Q: What does DFT-HSE06 give for rhombohedral LaAlO3 (R-3c) (+0.8% biaxial strain in the (10-10) plane)?
A: The calculated bandgap is 5.1 eV.
When unstrained LaAlO3 (perovskite, R-3c) is measured, the band gap is 5.6 eV.

Task: estimate the r²SCAN0 result for CaMnSe2O8 (C2/m) (on the lattice of CaMnS2O8).
Answer: calculated bandgap 5.2 eV

Task: estimate the SCAN result for Ba2MgS3 (P-3m1, No. 164).
Answer: calculated bandgap 2.3 eV

Q: What does r²SCAN0 give for TlRhF6 (R-3)?
A: The calculated bandgap is 4.5 eV.

Q: What does DFT-r2SCAN give for RbKAg2Se2 (P4mm)?
A: The calculated bandgap is 0.9 eV.

Task: estimate the DFT-HSE06 result for MnPt5 (Cmmm, No. 65).
Answer: calculated bandgap 0.0 eV

Task: estimate the DFT-r2SCAN result for Li3Se2TaTe2 (Cmm2, No. 35).
Answer: calculated bandgap 2.3 eV

Q: What does DFT-HSE06 give for NbCuRhAl (P4mm)?
A: The calculated bandgap is 0.0 eV.